DFT results

| compound | space group | case | functional | remark | result |
|---|---|---|---|---|---|
| NpOSe (100) surface | P4/nmm | 5.7 Å film | r²SCAN | - | ionisation energy 4.78 eV |
| NbCr2 | P63/mmc | (10-10) surface, 12.6 Å film | r²SCAN | - | density of states within about 0.2 eV of the Fermi energy 0.993 states/eV per atom |
| Hf2ZrNi4Sb4 | I-42m | neutral Ni vacancy, 33-atom cell | HSE | - | computed maximum bandgap in the neighbourhood of the Fermi energy 0.614 eV; computed energy gap between occupied and unoccupied states 0.614 eV |
| Mo5Nb6Ru (001) surface | Immm | 20.3 Å film | r²SCAN | - | surface energy per unit area 2.86 J/m^2 |
| YScIn2N4 | P4mm | (110) surface, 4.7 Å film | LDA | - | ionisation energy 4.18 eV |
| AgSe3Sn2Te | R-3m | neutral N in an interstitial position (N_i), 28-atom cell, from the pure elements | LDA | doubtful: it includes the strain energy of another functional's geometry | defect formation enthalpy ΔH_f 1.00 eV |
| Ti5Tl3 | Cmmm | - | PET-OMat-S (machine-learned potential) | - | average volume per atom 19.3 Å³/atom |
| InPd2SnSr | - | (100) thin film, about 9 Å thick (on the ordered crystal's own axes), with Pb for the outermost Sn | HSEsol | - | work function 3.73 eV |
| ZnTa2O6 | Imm2 | (100) surface, 11.3 Å film | HISS | doubtful: it includes the strain energy of another functional's geometry | surface energy per unit area 1.06 J/m^2 |
| CsIO3 | Pmn21 | (110) surface, 15.0 Å film | MACE-MPA-0 (machine-learned potential) | - | surface energy per unit area 0.24 J/m^2 |
| CoCu2Al | C2/m | - | HSE | - | net spin moment 0.44 μB/atom |
| La2NiY (110) surface | P4mm | 9.8 Å film | SOGGA | - | computed VBM–CBM gap 0.00 eV |
| AgC2Li | P-6m2 | - | r2SCAN+rVV10 | - | computed direct gap E_g,dir 2.432 eV |
| Ag3O8P2Sc | C2/m | - | GGA-PBEsol | - | formation energy from the elements -1.90 eV per atom |
| AgGe4La2Pd3 | C222 | - | HSE12s | - | density of states within about 0.4 eV of the Fermi energy 0.392 states/eV per atom |
| HfMo8Nb2 | C2/m | Pb replacing Nb (PbNb), 16.7% Pb | HSE | - | density of states within about 0.4 eV of the Fermi energy 0.477 states/eV per atom |
| Ir2Pt | P-3m1 | (0001) surface, 20.0 Å film | r2SCAN+SOC | - | work function 5.66 eV |
| BaCa2MgSnSiO8 | P3 | - | HSE | doubtful | directional harmonic mean hole mass ⟨1/m_h*⟩⁻¹ 3.072 mₑ |
| Ba2BiLi2Sb | P-6m2 | As replacing Bi (AsBi), 1 in 4 | WC | doubtful: it includes the strain energy of another functional's geometry | substitution energy E_sub -0.22 eV |
| NaH3O2 | Pbca | neutral H vacancy (site 3 of 3), 48-atom cell | rVV10 | - | net μ_spin per cell 1 μ_B |
| CuAl2O4 | I41/amd | Sn substituting for Cu, 1 in 4 | GGA-PBEsol | - | unit cell dimension a 5.776 Å; c 8.159 Å; ⟨d⟩ from the doped site to its 4 NNs 1.970 Å; relative change in volume per atom 3.232 % |
| Cs2H2Pd | Pnnm | neutral Pd vacancy (VPd), 30-atom cell, from the pure elements | r²SCAN | - | defect formation enthalpy ΔH_f 1.01 eV |
| Ga3Mo | P42/mnm | Al replacing Ga (AlGa) (3-fold site), 1 in 24 | HSE | - | substitution energy E_sub 0.03 eV |
| CuIn2La | - | (001) thin film, about 11 Å thick (on the ordered crystal's own axes), with Ga for the outermost In | LDA | - | density of states within about 0.2 eV of the Fermi energy 0.685 states/eV per atom |